Calculated properties

Q: What does DFT-r2SCAN give for diffusion of the pair of substitutional Si and a vacancy on Rh sites along the Σ5 (310)[001] symmetric tilt grain boundary in CsCl-type RhAl (remark: not checked against measurements)?
A: The defect segregation energy with respect to bulk RhAl (negative = bound) is -2.62 eV.